DFT results

Calculations on Cu2S (space group C2/m) with r²SCAN+D3(BJ) (remark: doubtful; without LO-TO splitting) yield an ω_max(Γ) of 282 1/cm.

Calculations on TiTl2Br6 (space group #12) with r²SCAN (remark: without LO-TO splitting) yield an ω_max(Γ) of 250 1/cm.

With SevenNet-0 (machine-learned potential), we obtain for Ga2Rh3Nb (space group #123) an enthalpy of formation of -0.64 eV atom⁻¹.

With r²SCAN, we obtain for Sr2HfO3F2 (space group P4/nmm) a mean clamped-ion dielectric constant of 3.021, a n_avg (long-wavelength limit, mean over directions) of 1.738 and an optical birefringence (extraordinary minus ordinary) of -0.056.

Calculations on Al2AgSe3I (space group #8) with LDA yield an electron effective mass of 0.17 m_e.

Calculations on Ni2LaSi (space group #166) with rSCAN (remark: doubtful: it includes the strain energy of another functional's geometry) yield an enthalpy of formation of -0.65 eV atom⁻¹.

Calculations on MnNa3H6 (space group #148) (-3.6% biaxial strain in (11-20), no Poisson relaxation) with HSE06 yield a lowest Γ-point phonon frequency excluding acoustic modes (imaginary reported as negative) of 36.37 1/cm.

Calculations on BaAgSn3 (space group I4mm) with HISS yield a density of states N(E) averaged over approximately EF ± 0.2 eV of 0.216 states/eV per atom.

Calculations on SnMoSSe3 (space group #156) with r²SCAN-L yield a calculated energy gap of 0.00 eV.

Calculations on BAl2N3 (space group #9) (-2% equibiaxial strain in (100)) with r²SCAN yield a lowest Γ-point phonon frequency excluding acoustic modes (imaginary reported as negative) of 256.1 1/cm, a mean clamped-ion dielectric constant of 4.452 and a n_avg (long-wavelength limit, mean over directions) of 2.110.

Calculations on ScLiSTe (space group #156) (lattice fixed to that of LiLuSTe) with HISS yield a lowest Γ-point phonon frequency excluding acoustic modes (imaginary reported as negative) of 113.3 1/cm.

Calculations on RuFePd2Sr2Ge4 (space group #21) with optB86b-vdW (remark: doubtful) yield a largest single-site spin moment (m_max) of 0.000 μB.